Simulation summary

We ran HSE06 hybrid DFT on triclinic Bi₄Al₃GaO₁₂ (P-1) and found that its minimum optical phonon frequency ω_min at the Γ point (imaginary modes negative) is -65.89 cm^-1.
We ran DFT-LDA on rhombohedral Al₂GaB₆ (R-3m) and found that its near-Fermi-level density of states (DOS, window half-width ≈ 0.4 eV) is 0.127 states/eV per atom, its highest Γ-point phonon frequency of the simulation cell is 962.1 cm^-1 and its ΔE_mix vs. P6/mmm AlB₂ and P6/mmm GaB₂ is 14.97 meV atom⁻¹.
We ran DFT (PBEsol) on MgGeN2 (R3m) (-0.5% uniaxial strain along [0001]) (remark: without LO-TO splitting) and found that its top zone-centre optical mode is 825 cm^-1.
We ran DFT (PBEsol) on rhombohedral Nb₂V₃Al (R-3m) (under biaxial strain of +2.4% in the (11-20) plane, other dimensions fixed) (remark: without LO-TO splitting) and found that its top zone-centre optical mode is 417 cm^-1.
When rhombohedral BaYB₂O₆ (R-3) is calculated with HSE06 hybrid DFT, the formation enthalpy is -2.75 eV per atom.
When tetragonal Ta₂Zr₂GeSi (P4mm) is calculated with PET-OMat-S (machine-learned potential), the atomic volume is 18.1 Å³/atom.
When monoclinic HfTiO₄ (P2/c) is calculated with DFT (PBEsol), the atomic volume is 12.6 Å³/atom.
We ran r2SCAN meta-GGA on monoclinic Be₂Zn₂Se₃S (Cm) and found that its mean interatomic distance between selenium and its 4 nearest neighbouring atoms is 2.335 Å and its mean interatomic distance between sulfur and its 4 nearest neighbouring atoms is 2.264 Å.
We ran r2SCAN+rVV10 on tetragonal CoNi₃Ga₄Ge₄ (I-42m) (-3.6% strain applied along the [110] axis) and found that its near-Fermi-level density of states (DOS, window half-width ≈ 0.4 eV) is 0.442 states/eV per atom, its strain energy is 10.31 meV atom⁻¹ and its uniaxial tensile stress (negative in compression) is -6.186 GPa.
When tetragonal NaAg₄Br₅ (I4/mmm) (-0.8% (001) biaxial strain) is calculated with DD-RSH-CAM, the computed direct band gap is 4.630 eV.
We ran r2SCAN meta-GGA on RuAl2 (I4/mmm) (+0.75% uniaxial strain along [001]) and found that its minimum optical phonon frequency ω_min at the Γ point (imaginary modes negative) is 253.9 cm^-1.
We ran r2SCAN+D3(BJ) on ZnAl2O4 spinel (Fd-3m) (-2.25% uniaxial strain along [111]) and found that its computed direct band gap is 4.768 eV.
We ran DFT-LDA on tetragonal TaMnRu₂ (P4/mmm) and found that its total magnetic moment per atom is 0.93 μB per atom.
When monoclinic Sr₄Br₃Cl₅ (Pm) (shear strain of +1.8% between the [100] and [010] directions) is calculated with DFT-LDA, the computed direct band gap is 4.543 eV.
We ran r2SCAN meta-GGA on orthorhombic CaB₂S₄ (Cccm) and found that its unit-cell parameter a is 5.179 Å, its lattice constant b is 9.852 Å, its unit-cell parameter c is 9.879 Å, its mass density is 2.503 g/cc and its average nearest-neighbour interatomic distance is 2.074 Å.
We ran r2SCAN meta-GGA on half-Heusler TaPtGa and found that its mass density is 13.59 g/cc, its average nearest-neighbour interatomic distance is 2.606 Å, its unit-cell parameter a is 6.018 Å and its ⟨d⟩ from the Ta site to its 4 NNs is 2.606 Å.